r2SCAN+rVV10 predicts that HfO2:Cd (Pca2₁, 3.12% cation-site substitution, 1.56% of O sites vacant for charge balance) (fully relaxed, single Hf31CdO63 SQS) has a Cd effective coordination number of 5.7, an average bond distance of Cd to its bonded neighbors of 2.272 Å, a Hf effective coordination number of 6.7, an average bond distance of Hf to its bonded neighbors of 2.128 Å, an O effective coordination number of 3.4 and an average bond distance of O to its bonded neighbors of 2.129 Å. TASK gives O_i near the a-Al2O3/a-InGaZnO4 interface (0.8 Å into the amorphous InGaZnO4 from interface 1, bonded to 1 O at charge +2, bonded to 1 Al + 1 Ga + 1 Zn at charge -2) (remark: one site in one model; the glass itself may hold the carrier; includes a wider rearrangement of the stack; the defect moves or rebonds away from this site; not converged with the cell's size; the same calculation in HSE06 missed its lab check) an Et − Ev (+1/-2), a-InGaZnO4 of 0.38 eV.